LDA gives the (11-20) surface of HfTiNi2Si2 in R3m (7.9 Å film) an ionization potential of 4.27 eV.
HSE predicts that the (11-20) surface of LiSrP in P-6m2 (10.6 Å film) has an ionization potential of 3.36 eV.
r2SCAN+D3(BJ) predicts that a nanosheet of Pd$_{2}$Se$_{3}$ in Cmcm, #63 (1 layer) has an ionization potential of 4.92 eV.
GGA-PBEsol gives the (100) surface of Ga3NP2 in I-4m2 (5.5 Å film) an ionization potential of 4.97 eV.
LDA gives the (100) surface plane of BiAlSr$_{2}$O$_{6}$ in I4/m, #87 (11.1 Å film) an ionization potential of 5.97 eV.
r²SCAN predicts that a P atom occupying an As lattice site (P$_{As}$) in a sheet of GeAsSe (1 in 12) has an ionization potential of 4.94 eV.
r2SCAN+D3(BJ) gives the (11$\bar{2}$0) surface plane of RbCsHCl in R3m, #160 (9.1 Å film) an ionization potential of 3.76 eV.
GGA-PBEsol predicts that the (11-20) surface of CsHgBiF6 in P312 (6.2 Å film) has an ionization potential of 7.26 eV.
HSE predicts that the (010) surface plane of Cd$_{4}$MgSe$_{2}$Te$_{3}$ in Cm, #8 (8.9 Å film) has an ionization potential of 6.09 eV.
HSE12s gives a Sn atom occupying an In lattice site (Sn$_{In}$) in a sheet of InS (1 in 18) an ionization potential of 4.62 eV.
r²SCAN predicts that a nanosheet of PtMnSe$_{4}$ in C2/m, #12 (1 layer) (remark: not the ground state) has an ionization potential of 5.53 eV.
r²SCAN predicts that the (100) surface plane of BiCdBaF in P4/nmm, #129 (9.3 Å film) has an ionization potential of 2.99 eV.